Calculated properties

α-cristobalite SiO2(101) with 4.9 single silanols per nm², C atom (in a molecule with no bond to the surface; bonded to 2 H and 2 C; C-C 1.53 Å) of intact adsorbed BuPO3H2, coverage 0.61 per nm²
functional: PBEsol ΔSCF on r²SCAN+rVV10 geometries
remark: not checked against measurements
core-level C 1s binding-energy shift (relative to C bonded to 2 H and 2 C in gaseous BuPO3H2, 1.52 and 1.53 Å from its heavy neighbours): -0.14 eV